Simulation summary

| crystal | space group | case | theory | remark | result |
|---|---|---|---|---|---|
| Nb2VC2 | P4/mbm, No. 127 | - | PET-MAD-S 1.6 (machine-learned potential) | - | elastic stiffness c44 102.3 GPa; highest Gamma-point phonon wavenumber of the calculated cell 585.7 cm^-1; energy of mixing ΔE_mix (reference states: Nb3C2 and V3C2, both in space group P4/mbm) -44.44 meV atom⁻¹; ν_H 0.270; polycrystalline P-wave velocity 7.326 km s⁻¹; S-wave velocity of the polycrystalline material 4.114 km s⁻¹ |
| Ba2PdAu3Zn4 | P-4m2, No. 115 | Hg_Au center (4-fold site), 1 in 12 | MS1 | doubtful: it includes the strain energy of another functional's geometry | substitution energy 0.5 eV |
| Pt3Cu2(10-10) slab | P-3m1, No. 164 | 7.0 Å film | BEEF-vdW | - | DOS within ~0.2 eV of E_F 0.986 states/eV per atom |
| BaLa3Ag4 | P4/mmm | neutral La-on-Ba antisite, 32-atom cell | r²SCAN | - | DOS within ~0.4 eV of E_F 0.917 states/eV per atom |
| Ba2CuO3 | Immm, No. 71 | H_O center (next to 2 Cu), 1 in 15 | MACE-MPA-0 (machine-learned potential) | - | substitution energy 2.1 eV |
| LiCaCoH6 | - | (110) film, about 9 Å thick | r²SCAN | - | calculated band gap 2.4 eV |
| CuAgSn8 | C222, No. 21 | - | LDA (VWN) | doubtful: it includes the strain energy of another functional's geometry | energy of mixing ΔE_mix (reference states: AgSn4 and CuSn4, both in space group Ccce) 0.438 meV atom⁻¹ |
| Pb2SeTe(11-20) slab | R3m, No. 160 | 8.7 Å film | GGA-PBEsol | - | electron affinity 3.6 eV |
| full-Heusler Sr2AuBi(110) slab | - | 13.9 Å film | PET-OMAD-S (machine-learned potential) | - | surface energy per unit area 0.5 J m⁻² |
| HfSe3 | P21/m | - | rVV10 | - | ΔE_f -1.0 eV per atom |
| Pt5Al | P4/mmm | (110) surface, 3.9 Å film | r²SCAN | - | surface energy per unit area 2.0 J m⁻² |
| La3Bi2Se | - | (10-10) film, about 12 Å thick (on the ordered crystal's own axes), with Mo for the outermost Bi | GGA-PBEsol | - | electron work function 3.1 eV |
| Pd4BiP | Cm, No. 8 | - | PET-MAD-S 1.6 (machine-learned potential) | - | θ_D from the mean sound velocity 170.1 K |
| BZrN2Cl(100) slab | I-4m2, No. 119 | 5.9 Å film | DFT-LDA | doubtful: it includes the strain energy of another functional's geometry | surface energy per unit area 1.0 J m⁻² |
| Mg2Al2Se3Te2 | P-3m1, No. 164 | - | r2SCAN+D3(BJ) | - | calculated width of the largest electronic gap close to E_F 2.247 eV; calculated energy separation between the highest filled and lowest empty states 2.247 eV |
| Cd6SSe4Te | C2 | (100) surface, 19.4 Å film | r²SCAN | - | ionization potential 5.9 eV |